| compound | space group | case | theory | theoretical bandgap energy [eV] | measured |
|---|---|---|---|---|---|
| intermetallic MgTiAgTl | No. 216 | - | r²SCAN | 0.00 | - |
| ordered Ge0.5Si0.5O2 | No. 20 | - | PBE0@PBE | 6.72 | - |
| ZrSiC2 | P63mc | (10-10) surface, 14.2 Å film | PBE0@PBE | 1.34 | - |
| (001)-oriented B1 MgS surface | - | slab thickness = 10.4 Å | HSE06@PBE | 3.96 | - |
| (110)-oriented rocksalt TaC surface | - | slab thickness = 9.4 Å | PBE | 0.00 | - |
| Zr3Al | Pm-3m | (111) surface, 10.1 Å film | r²SCAN | 0.00 | bulk Zr3Al (Pm-3m): band gap 0 eV (a metal, no gap) |
| ordered InTe0.5Se0.5 | No. 160 | two-dimensional structure, 3-layer slab | HSE06@PBE | 1.07 | - |
| ordered Zn0.5Cd0.5S | No. 8 | - | HSE06@PBE | 2.56 | - |
| ordered Al0.75In0.25As | No. 215 | - | GW (G₀W₀@PBE) | 1.97 | - |
| (11-20)-oriented Mg2AsI surface | No. 160 | slab thickness = 6.7 Å | HSE06@PBE | 2.04 | - |
| SnSi2 (tin silicide) | No. 164 | (11-20) slab, H-capped slab of thickness 4.1 Å | HSE06 | 2.69 | - |
| (10-10)-oriented CSi2 surface | No. 164 | slab thickness = 8.3 Å | PBEsol | 0.00 | - |